Crystal  System  Method  Remark  B-Ge distance at the transition state (a bond that the reaction forms) [Å]  H-Ge distance at the transition state (a bond that the reaction forms) [Å]  B-H distance at the transition state (a bond that the reaction breaks) [Å]  Lower bound on the transition state's imaginary frequency [cm-1]
adsorbate-free Si$_{0.5}$Ge$_{0.5}$(001)-(2×1) with its in-plane lattice constrained to that of Si (−2.0%)  reaction BH3(g) → BH2* + H* (dissociative adsorption) at the two atoms of one dimer (bare Ge and bare Ge), surface supercell of 2.36 nm²  r2SCAN+rVV10  one random arrangement of the alloy  2.02  1.58  1.90  388